r²SCAN+rVV10 gives an ordered Mg0.2Hg0.4Cd0.4Se(100) slab in I-4m2, no. 119 (top layer MgHg2Cd2Se5, then MgHg2Cd2Se5, from the bulk band edges) an electron affinity (EA) of 5.26 eV.
HSE gives the O_i–F_O center in hafnium(IV) oxide (HfO2) in Pca2_1, no. 29 (remark: the host may rearrange around F_O–O_i(-3)) an E_bind (F_O (q = -1) + O_i (q = -2) -> (F_O-O_i) (q = -3), positive means attraction) of 1.12 eV.
r²SCAN predicts that an ErCo2Si2(103) slab in I4/mmm, no. 139 (top layer Co, then Si) has a vacuum work function of 4.22 eV.
r²SCAN with HSE06 band edges gives interstitial N in Li3BN2 in P21/c a number of unpaired electrons in the 0 charge state of 1, a number of unpaired electrons in the -1 charge state of 0.00, a number of unpaired electrons in the -2 charge state of 1 and a number of unpaired electrons in the -3 charge state of 0.00.